Simulation summary

LDA predicts that ScAg2In4 [P4/mmm, #123] has a density of states within about 0.2 eV of the Fermi energy of 0.369 states/eV per atom.
r2SCAN predicts that indium bismuthide [P4/nmm, #129] (+0.75% shear strain between [100] and [001]) (remark: doubtful: it relaxed to a cell whose proportions differ from the given one's by over 8%) has a density of states within about 0.2 eV of the Fermi energy of 0.248 states/eV per atom, a Fermi velocity averaged over the Fermi surface of 6.518 10⁵ m/s, an elastic strain energy of 0.119 meV per atom and a shear stress component of 0.154 GPa.
vdW-DF2 predicts that Ti2PdAg [Fm-3m, #225] (on the lattice of Sc2PdAg) has a density of states within about 0.2 eV of the Fermi energy of 1.417 states/eV per atom, a Fermi velocity averaged over the Fermi surface of 2.318 10⁵ m/s, a spin polarization near EF of 29.20 % and a maximum atom-resolved spin moment of 0.837 Bohr magnetons.
WC gives CaAg3Ga2 [Cmmm] a density of states within about 0.2 eV of the Fermi energy of 0.349 states/eV per atom.